First-principles data

DFT (PBEsol) run on monoclinic F2 La1 Lu1 S2 (C2/m) finished: orientationally averaged effective hole mass (harmonic average) = 0.515 m₀, G_Hill = 42.66 GPa, Hill Young's modulus EH = 112.2 GPa, maximum phonon frequency at Γ (simulation cell) = 387.6 1/cm, ν_VRH = 0.315, polycrystalline longitudinal sound velocity = 4.870 km s⁻¹
r2SCAN+SOC run on monoclinic As1 Cd2 P1 Sb2 Si2 (C2) finished: orientationally averaged effective hole mass (harmonic average) = 0.131 m₀, mixing enthalpy with respect to C2 Cd2Si2PAs3 and C2 Cd2Si2PSb3 = 24.16 meV/atom
mBEEF run on trigonal B1 Br1 O3 Sn2 (P321) finished: orientationally averaged effective hole mass (harmonic average) = 1.190 m₀
mTASK run on monoclinic Cd2 Mg1 Te4 Zn1 (Cm) finished: orientationally averaged effective hole mass (harmonic average) = 0.331 m₀
r2SCAN meta-GGA run on trigonal Al1 In5 P6 (P3m1) finished: orientationally averaged effective hole mass (harmonic average) = 0.252 m₀
vdW-DF3-opt2 run on trigonal As2 K1 Rb1 Zn2 (P-3m1) (remark: doubtful: the gap is so narrow that the bands may be inverted) finished: orientationally averaged effective hole mass (harmonic average) = 0.049 m₀
AK13 run on rhombohedral Bi1 Lu2 O6 P1 (R3m) (remark: doubtful) finished: orientationally averaged effective hole mass (harmonic average) = 7.760 m₀
r2SCAN meta-GGA run on RbKCa2As2 (P4mm) finished: orientationally averaged effective hole mass (harmonic average) = 1.173 m₀
r2SCAN+D3(BJ) run on monoclinic Mg1 Na2 S4 Zr1 (P2/m) finished: orientationally averaged effective hole mass (harmonic average) = 0.703 m₀
HLE16 run on orthorhombic Al5 Bi3 Se3 (Pmm2) finished: orientationally averaged effective hole mass (harmonic average) = 0.124 m₀
r2SCAN meta-GGA run on rhombohedral Cs1 F6 I1 (R-3m) (remark: doubtful) finished: orientationally averaged effective hole mass (harmonic average) = 5.246 m₀
DFT (PBEsol) run on tetragonal B2 N1 P1 (P-4m2), +0.8% (001) biaxial strain (remark: doubtful: the gap is so narrow that the bands may be inverted) finished: orientationally averaged effective hole mass (harmonic average) = 0.255 m₀
r2SCAN+D3(BJ) run on monoclinic Cl6 Hg1 Pt1 (C2/m) finished: orientationally averaged effective hole mass (harmonic average) = 1.792 m₀
DFT (PBEsol) run on tetragonal Ge2 Nb1 O8 Sc1 (I-4) (remark: doubtful) finished: orientationally averaged effective hole mass (harmonic average) = 3.215 m₀
DFT-LDA run on Ba4SSe3 (Cmmm) finished: orientationally averaged effective hole mass (harmonic average) = 0.481 m₀
revTPSS run on hexagonal Ge1 Na1 P1 (P6_3mc) finished: orientationally averaged effective hole mass (harmonic average) = 0.453 m₀
AM05 run on orthorhombic Bi1 Na1 O6 Ti2 (Imm2) finished: orientationally averaged effective hole mass (harmonic average) = 1.389 m₀
DFT (PBEsol) run on orthorhombic Ga1 La1 O1 S2 (Pca2_1) finished: orientationally averaged effective hole mass (harmonic average) = 0.623 m₀
DFT-LDA run on tetragonal Al1 Be1 In1 Se4 (I-4) finished: orientationally averaged effective hole mass (harmonic average) = 0.330 m₀
r2SCAN meta-GGA run on Ag2Hf2NbPO10 (C2) (remark: doubtful) finished: orientationally averaged effective hole mass (harmonic average) = 4.589 m₀
SCAN run on trigonal Cd1 Pb1 S1 Te1 (P3m1) finished: orientationally averaged effective hole mass (harmonic average) = 0.428 m₀
r2SCAN meta-GGA run on rhombohedral Ca2 O1 S1 (R-3m) finished: orientationally averaged effective hole mass (harmonic average) = 0.634 m₀
DFT (PBEsol) run on cubic K2 P1 Rb1 (Fm-3m) (remark: doubtful) finished: orientationally averaged effective hole mass (harmonic average) = 1.011 m₀
DFT (PBEsol) run on Ge5C3 (I-42m) (remark: doubtful: the gap is so narrow that the bands may be inverted) finished: orientationally averaged effective hole mass (harmonic average) = 0.220 m₀
DFT (PBEsol) run on orthorhombic O4 S3 Y4 (Amm2) finished: orientationally averaged effective hole mass (harmonic average) = 0.871 m₀, G_Hill = 48.23 GPa, Hill Young's modulus EH = 125.1 GPa, ν_VRH = 0.297, polycrystalline longitudinal sound velocity = 5.935 km s⁻¹
mBJ run on tetragonal O4 Si1 Zn2 (I-42m) finished: orientationally averaged effective hole mass (harmonic average) = 2.157 m₀
DFT (PBEsol) run on Ba2LaTaS6 (R-3) (remark: doubtful) finished: orientationally averaged effective hole mass (harmonic average) = 0.446 m₀
r2SCAN+D3(BJ)+SOC run on tetragonal As1 Bi2 Cs4 P1 Sr4 (I4mm) (remark: doubtful) finished: orientationally averaged effective hole mass (harmonic average) = 0.695 m₀
rVV10 run on monoclinic Ga1 Sb3 Se4 Te2 (Cm) finished: orientationally averaged effective hole mass (harmonic average) = 0.294 m₀
r2SCAN meta-GGA run on cubic Li1 Ni1 Sc1 Si1 (F-43m) finished: orientationally averaged effective hole mass (harmonic average) = 0.394 m₀
r2SCAN+D3(BJ)-ATM run on rhombohedral As3 Mg1 O6 Rb1 (R3) finished: orientationally averaged effective hole mass (harmonic average) = 2.046 m₀
SOGGA11 run on Sr3Ca5N4F4 (Cm) (remark: doubtful) finished: orientationally averaged effective hole mass (harmonic average) = 2.604 m₀